triclinic bromine(I) fluoride in #1 | r²SCAN+rVV10 | density 3.81 g/cm³ | cohesive energy 1.79 eV/atom
trigonal Li₉Si₂B₂ in #164 | PBE | density 1.34 g/cm³ | energy above competing phases 82 meV/atom | cohesive energy 2.92 eV/atom | states at Fermi level 0.14 per eV per atom
monoclinic K₄IrO₄ (potassium iridium oxide) in #12 | r2SCAN | density 4.02 g/cm³ | energy above competing phases -93 meV/atom | cohesive energy 3.83 eV/atom
RbFe2Cl6 in Fm-3m | r²SCAN+U+rVV10 | density 2.98 g/cm³ | energy above competing phases 98 meV/atom
hexagonal Gd-Cu-Al compound GdCuAl in #189 | r2SCAN | density 7.11 g/cm³ | energy above competing phases -34 meV/atom | cohesive energy 4.28 eV/atom | states at Fermi level 0.51 per eV per atom
cubic Li₃CoS₄ (lithium cobalt sulfide) in #215 | r²SCAN+rVV10 | density 1.72 g/cm³ | energy above competing phases 332 meV/atom | cohesive energy 3.48 eV/atom
hexagonal Zr₃Ti₂Si₃ (zirconium titanium silicide) in #193 | r2SCAN | density 5.38 g/cm³ | energy above competing phases -38 meV/atom | cohesive energy 5.95 eV/atom
Mg3Ru5RhSn3 in I-4m2 | r2SCAN | density 9.25 g/cm³ | energy above competing phases 28 meV/atom | cohesive energy 4.55 eV/atom | states at Fermi level 0.77 per eV per atom
monoclinic IrVO₄ (iridium vanadium oxide) in #4 | r2SCAN | density 8.37 g/cm³ | energy above competing phases 15 meV/atom | cohesive energy 5.65 eV/atom
cubic Lu-Rh-Zn compound Lu₂RhZn in #225 | PBE | density 10.74 g/cm³ | energy above competing phases 23 meV/atom | cohesive energy 4.41 eV/atom | states at Fermi level 0.62 per eV per atom
MnFe2GaN4 in I-42m | r2SCAN | density 5.43 g/cm³ | energy above competing phases 109 meV/atom | cohesive energy 4.60 eV/atom | states at Fermi level 0.20 per eV per atom
C4H6S4 in P-1 | r²SCAN+D4 | density 1.65 g/cm³ | energy above competing phases 171 meV/atom
tetragonal RhAuCd₂H₂ (rhodium gold cadmium hydride) in #123 | r2SCAN | density 11.17 g/cm³ | cohesive energy 2.73 eV/atom | states at Fermi level 0.21 per eV per atom
hcp rhenium | r2SCAN | density 21.04 g/cm³ | energy above competing phases 0 meV/atom | cohesive energy 7.54 eV/atom | states at Fermi level 0.71 per eV per atom [expt.: density 21.02 g/cm³ (hcp, 293 K), cohesive energy 774 kJ/mol (sublimation enthalpy to atoms)]
monoclinic CrTiF₅ (chromium titanium fluoride) in #15 | r²SCAN+U+rVV10 | density 3.46 g/cm³ | energy above competing phases 24 meV/atom
cubic Ti-Mn-Cu compound Ti₄Mn₃Cu in #229, without spin polarization | r2SCAN | density 6.59 g/cm³ | cohesive energy 4.09 eV/atom | states at Fermi level 1.057 per eV per atom
monoclinic double perovskite CrSr₂SbO₆ in #12 | r2SCAN | density 6.04 g/cm³ | energy above competing phases -34 meV/atom | cohesive energy 5.23 eV/atom
tetragonal Ti₅OsAs₂ (titanium osmium arsenide) in #140 | PBE | density 7.43 g/cm³ | energy above competing phases 145 meV/atom | cohesive energy 5.76 eV/atom | states at Fermi level 1.26 per eV per atom
rhombohedral WCdLuLiO₆ in #146 | r2SCAN | density 7.81 g/cm³ | energy above competing phases 58 meV/atom | cohesive energy 5.72 eV/atom
tetragonal LiYTe₂ (lithium yttrium telluride) in #141 | r2SCAN | density 5.00 g/cm³ | energy above competing phases 26 meV/atom | cohesive energy 4.07 eV/atom
tetragonal Cs₂LiFeF₆ (cesium lithium iron fluoride) in #123 | r²SCAN+U | density 4.48 g/cm³ | energy above competing phases 60 meV/atom
orthorhombic FeBaTeO₆ in #20 | r²SCAN+U | density 5.16 g/cm³ | energy above competing phases 11 meV/atom
rhombohedral ZnBe₂N₂ (zinc beryllium nitride) in #166 | r2SCAN | density 4.17 g/cm³ | energy above competing phases 111 meV/atom | cohesive energy 4.44 eV/atom
monoclinic TlReCl₆ (thallium rhenium chloride) in #15 | r²SCAN+rVV10 | density 5.10 g/cm³ | energy above competing phases -2 meV/atom | cohesive energy 3.29 eV/atom | states at Fermi level 0.57 per eV per atom